Calculated properties

According to r2SCAN, SmBa$_{2}$SbO$_{6}$ (space group Fm$\bar{3}$m, #225) (remark: has imaginary modes) has a frequency of the most unstable phonon mode of -75 cm^-1 and a highest phonon frequency ω$_{max}$ of 764 cm^-1.

At the PBEsol on HSE06 bands level, electrons in InS (space group Pnnm) shows a drift mobility along the a axis at room temperature of 56 cm² V⁻¹ s⁻¹, a 300 K charge-carrier drift mobility parallel to the b-axis of 160 cm² V⁻¹ s⁻¹ and a drift mobility along the c axis at room temperature of 89 cm² V⁻¹ s⁻¹.

According to r2SCAN, Bi$_{2}$PdFeZr$_{2}$ (space group I$\bar{4}$2d, #122) has a largest component of the Pockels tensor of 1.28 pm/V, a maximum n³r of 120 pm/V and a largest electro-optic n³r normalised to the permittivity along the field of 3.32 pm/V.

At the r²SCAN with spin–orbit coupling level, electrons as charge carriers in Sr$_{6}$CuC$_{2}$N$_{7}$ (space group P2$_{1}$/c, #14) shows a thermoelectric power at room temperature and a carrier density of 1e+18 cm⁻³ of -532 uV/K, a thermoelectric power at room temperature and a carrier density of 1e+19 cm⁻³ of -338 uV/K, a thermoelectric power at room temperature and a carrier density of 1e+20 cm⁻³ of -167 uV/K and a thermoelectric power at room temperature and a carrier density of 1e+21 cm⁻³ of -49 uV/K.

According to r²SCAN with spin–orbit coupling, palladium bromide (PdBr$_{2}$) (space group C2/c, #15) (remark: The undoped crystal's own electrons and holes change the coefficient by 10 μV/K or more up to 10¹⁸ per cm³ at 600 K and up to 10¹⁹ at 900 K, and the second set's often at heavier doping and lower temperature too. Those values, of which some even have their sign reversed, hang on the gap, and on giving electrons and holes the same relaxation time. r2SCAN usually makes a gap too narrow. HSE06 gives these bands a gap of 1.84 eV) has a S (undoped, τ ∝ 1/DOS, 600 K) of -515 uV/K and a S (undoped, τ ∝ 1/DOS, 900 K) of -398 uV/K.

According to r2SCAN, HfBa$_{6}$O$_{8}$ (space group Fm$\bar{3}$m, #225) has a one-dimensional r.m.s. amplitude of vibration of barium atoms at 0 K of 0.040 angstrom, a one-dimensional r.m.s. amplitude of vibration of hafnium atoms at 0 K of 0.029 angstrom and a one-dimensional r.m.s. amplitude of vibration of oxygen atoms at 0 K of 0.063 angstrom.

At the HSE06 level, RhGaS$_{3}$ (space group Pnma, #62) shows a clamped-ion dielectric permittivity ε(∞) of 6.92, a RI of 2.63, an optical anisotropy Δn of 0.498, a sub-bandgap reflectance of 0.202 and an electronic polarizability volume of 16.5 Å³ per formula unit.

At the r2SCAN level, ilmenite-type ZnSiO3 (space group R-3) shows a one-dimensional r.m.s. amplitude of vibration of zinc atoms at 0 K of 0.041 angstrom, a one-dimensional r.m.s. amplitude of vibration of silicon atoms at 0 K of 0.039 angstrom and a one-dimensional r.m.s. amplitude of vibration of oxygen atoms at 0 K of 0.049 angstrom.

At the PBEsol with spin–orbit coupling level, HfRuSb (space group F-43m) shows a TCR at room temperature of 0.35 % per K, an electrical resistivity at 77 K of 8.7 μΩ·cm, a lowest 8 nm nanowire resistivity among the three axes at room temperature of 63 μΩ·cm, a 300 K current-weighted mean free path of conduction electrons of 2.3 nm, a Drude lifetime τ$_{D}$ at room temperature of 6.1 fs and an electronic thermal conductivity from the Wiedemann–Franz law at room temperature of 15 W/(m K).

According to r2SCAN, Ga$_{5}$P$_{3}$Se$_{2}$S (space group Pmm2, #25) has an elastic stiffness constant C$_{11}$ of 135 GPa, an elastic stiffness constant C$_{12}$ of 15.2 GPa, an elastic stiffness constant C$_{13}$ of 38.9 GPa, an elastic stiffness constant C$_{22}$ of 136 GPa, an elastic stiffness constant C$_{23}$ of 38.9 GPa and an elastic stiffness constant C$_{33}$ of 93.2 GPa.

According to r2SCAN, CuF3 (space group P6322) has a vibrational free energy at 50 K of 59 meV atom⁻¹, a vibrational free energy at 100 K of 58 meV atom⁻¹, a vibrational free energy at 200 K of 49 meV atom⁻¹, a vibrational free energy at 298 K of 33 meV atom⁻¹, a vibrational free energy at 600 K of -55 meV atom⁻¹ and a vibrational free energy at 1000 K of -229 meV atom⁻¹.

At the r2SCAN level, Al$_{3}$CuSe$_{5}$ (space group P1, #1) (remark: signs depend on the cell's orientation) shows a piezoelectric coefficient e11 of -0.03 C m⁻², a piezoelectric coefficient e12 of 0.00 C m⁻², a piezoelectric coefficient e13 of 0.03 C m⁻², a piezoelectric coefficient e14 of -0.05 C m⁻², a piezoelectric coefficient e15 of -0.01 C m⁻² and a piezoelectric coefficient e16 of 0.02 C m⁻².

According to r²SCAN+rVV10, SnCsSe$_{3}$ (space group P$\bar{1}$, #2) (at 300 kelvin) has a κ$_{L}$ ∥ a (within one 100 nm grain) of 0.92 W/(m K), a κ$_{L}$ ∥ b (within one 100 nm grain) of 0.36 W/(m K) and a c-axis κ$_{ph}$ within one 100 nm crystallite of 0.58 W/(m K).

At the HSE06 with spin–orbit coupling level, electrons in Y3GaO6 (space group Cmc21) shows a thermoelectric power at 900 K and a carrier density of 1e+18 cm⁻³ of -539 uV/K, a thermoelectric power at 900 K and a carrier density of 1e+19 cm⁻³ of -343 uV/K and a thermoelectric power at 900 K and a carrier density of 1e+20 cm⁻³ of -160 uV/K.

At the r²SCAN+U+rVV10 level, SnNiF$_{4}$ (space group C2, #5) (remark: has imaginary modes) shows a frequency of the most unstable phonon mode of -32 cm^-1, a highest phonon frequency ω$_{max}$ of 551 cm^-1 and a highest zone-centre LO frequency of 539 cm^-1.

According to HSE06 with spin–orbit coupling, electrons in Ag5PTe2S4 (space group Amm2) has a maximum S²σ/τ at room temperature of 42 ×10¹⁰ W/(m K² s), a maximum S²σ/τ at 600 K of 61 ×10¹⁰ W/(m K² s) and a maximum S²σ/τ at 900 K of 51 ×10¹⁰ W/(m K² s).